1. Mg1 S2 Sr1 (space group R-3m, #166): HSE06 hybrid DFT calculated electronic band gap 3.60 eV
2. F5 Sb1 Sr1 (space group Pbcm, #57): HSE06 hybrid DFT calculated electronic band gap 6.17 eV
3. Au1 Ba1 Bi1 (space group P6₃/mmc, #194): HSE06 hybrid DFT calculated electronic band gap 0.00 eV
4. Cu1 K1 Nb2 O6 (space group C2/m, #12): HSE06 hybrid DFT calculated electronic band gap 3.11 eV
5. BaBr₂·2H₂O (space group P4/nmm, #129): DD-r2SCANH with spin-orbit coupling calculated electronic band gap 6.64 eV
6. Cu2InAlO4 (space group C2/c): HSE06 hybrid DFT calculated electronic band gap 2.47 eV
7. Bi3 Er3 Ni2 (space group Imm2, #44): DFT (PBEsol) (remark: 4f levels left out) calculated electronic band gap 0.00 eV
8. Cu3 Li1 Se4 Sr2 (space group Pmn2₁, #31): HSE06 hybrid DFT calculated electronic band gap 2.06 eV
9. Ca1 Cu2 S2 (space group P4₂/m, #84): HSE06 hybrid DFT calculated electronic band gap 1.81 eV
10. N7 Zr6 (space group C2/m, #12): r2SCAN meta-GGA calculated electronic band gap 0.00 eV
11. Ga2 S8 Sn2 Zn1 (space group P-4, #81): r2SCAN+rVV10 calculated electronic band gap 1.33 eV
12. Al1 Cd1 Cl4 (space group P-1, #2): DD-r2SCANH with spin-orbit coupling calculated electronic band gap 5.32 eV
13. Ba4 O6 Pt1 (space group R-3c, #167): r2SCAN meta-GGA calculated electronic band gap 2.21 eV
14. RaBe2O3 (space group R3): HSE06 hybrid DFT calculated electronic band gap 4.16 eV
15. Hf(HPO3)2 (space group P-3m1): DD-r2SCANH with spin-orbit coupling calculated electronic band gap 8.73 eV
16. Au1 Ga1 Mg1 (space group P-62m, #189): r2SCAN meta-GGA calculated electronic band gap 0.00 eV